Within GFN1-xTB (tight binding), BP (boron phosphide) (P63/mmc) (-0.75% biaxial strain in the (0001) plane) is found to have a mh* (harmonic average over directions) of 0.491 m0, an energy relative to the unstrained structure of 3.262 meV/atom and a ⟨σ∥⟩ (tension positive) of -4.196 GPa. FrAgSnCl2F4 (C2) (+1.6% biaxial strain in the (001) plane, other dimensions held) was studied in DFT (PBEsol) (remark: doubtful), where its mh* (harmonic average over directions) equals 6.057 m0. C4HN5 (P21/c) was studied in rVV10, where its mh* (harmonic average over directions) equals 5.213 m0. Within optB88-vdW, ordered LiIn0.5Ga0.5Se2 (I-42m) is found to have a mh* (harmonic average over directions) of 0.322 m0. Br3Ge (R-3) was studied in DFT-LDA, where its mh* (harmonic average over directions) equals 1.319 m0. Within rev-vdW-DF2, TeI4 (I41/amd) (-1.2% biaxial strain in the (001) plane) is found to have a mh* (harmonic average over directions) of 1.381 m0, an energy relative to the unstrained structure of 1.049 meV/atom and a ⟨σ∥⟩ (tension positive) of -0.315 GPa. Within DFT (PBEsol), Cs3Rb2CuBiSb (R3m) (at 6 GPa) is found to have a mh* (harmonic average over directions) of 0.775 m0. Within r2SCAN meta-GGA, MgZn2InGaO6 (Pm) (+0.5% biaxial strain in the (001) plane) is found to have a mh* (harmonic average over directions) of 1.009 m0, an energy relative to the unstrained structure of 0.516 meV/atom and a ⟨σ∥⟩ (tension positive) of 1.513 GPa. Within SCAN, beta-beryllium oxide (+3% biaxial strain in the (100) plane, other dimensions held) is found to have a mh* (harmonic average over directions) of 1.318 m0, a median photon energy of the optical transitions of 14.62 eV, an energy relative to the unstrained structure of 19.08 meV/atom and a ⟨σ∥⟩ (tension positive) of 14.49 GPa. coesite (silica) (-2% biaxial strain in the (100) plane) was studied in DFT (PBEsol), where its mh* (harmonic average over directions) equals 3.250 m0, its median photon energy of the optical transitions equals 12.86 eV, its energy relative to the unstrained structure equals 6.407 meV/atom and its ⟨σ∥⟩ (tension positive) equals -4.138 GPa. Within LAK, LaLuH2O2S2 (Pm) (remark: doubtful) is found to have a mh* (harmonic average over directions) of 0.616 m0. MgO (magnesium oxide) (Pm-3m) (at 4 GPa) was studied in WC, where its mh* (harmonic average over directions) equals 1.126 m0. Within rVV10, C6H4N2Se (P21/c) (remark: doubtful) is found to have a mh* (harmonic average over directions) of 3.438 m0. ordered Ba0.5Sr0.5ZrO3 (Imm2) (+2% uniaxial strain along [100], other dimensions held) was studied in AM05 (remark: doubtful), where its mh* (harmonic average over directions) equals 2.347 m0. Within r2SCAN meta-GGA, B2BiO7SbSr (R3) is found to have a mh* (harmonic average over directions) of 1.588 m0. BCdH5 (C2/c) (-1.5% biaxial strain in the (001) plane) was studied in GLLB-SC, where its mh* (harmonic average over directions) equals 1.113 m0.